Within PBE, Ag2CuSn (Pmm2) (+2% biaxial strain in the (001) plane) is found to have a lattice constant a of 4.812 Å, a lattice constant b of 6.107 Å, a lattice constant c of 4.964 Å, a density of 9.061 g/cm³, a mean distance to the nearest neighbour of 2.861 Å and a shortest distance from Cu to its first shell of neighbours of 2.877 Å.